r2SCAN+rVV10//rev-vdW-DF2 run on surface reaction TaI5_ad → TaI4_ad + I_ad on Si-terminated TaSi2(10-12) in the presence of 17.7 coadsorbed Ta per nm², 1.53 nm² cell (remark: the same calculation in rev-vdW-DF2 missed its lab check on clean surfaces' barriers; the layer has a lower arrangement that the search missed; the surface itself rearranges; only an estimate, as no saddle converged; a reactant or product has no intact minimum) finished: saddle-point energy with respect to the gaseous reactant = -8.86 eV
PBE0-D4//rev-vdW-DF2 run on gaseous OsC10H17 in the saturated vapor over solid Os2(C5Me5)2H4, molecular crystal, space group P2/c, 2 formula units per primitive cell (remark: the same calculation in rev-vdW-DF2 missed its lab check on differences between like compounds; melting and decomposition are ignored; this method overstates metal-organics' vapor pressures, on average over tenfold; a very soft mode may overstate the entropy and pressure) finished: equilibrium mole fraction at the temperature corresponding to a vapor pressure of 1 mmHg = 3.7e-24